Calculated properties

Crystal	Space group	Theory	Result
BaLi4P2	R-3m	HSE06 hybrid DFT	calculated band gap 1.35 eV
Na8Si7O18	R-3c	r2SCAN meta-GGA	static dielectric constant 7.5